Q: What does transition-state theory on rev-vdW-DF2//r2SCAN+rVV10 (no better than guessing on published processes) give for the initial uptake of bis(cyclopentadienyl)dihydridomolybdenum after the inhibitor bis(dimethylamino)dimethylsilane (100 Pa; a full layer wherever it stays) on bare Mo(110) versus amorphous SiO2 with 4.1 OH per nm² (precursor at 10 Pa) (remark: this method missed its lab check on sticking probabilities; first steps on ideal surfaces, not a film's selectivity; one patch of a glass that a learned potential made; the slab has a lower form; this approach missed its lab check on selectivity; uptake on Mo(110) is rough; uptake on SiO2 is rough)?
A: The log10 of the uptake selectivity for Mo(110) over SiO2 (ratio of rates) at 150 °C is 16.4 and the log10 of the uptake selectivity for Mo(110) over SiO2 (ratio of rates) at 250 °C is 13.2.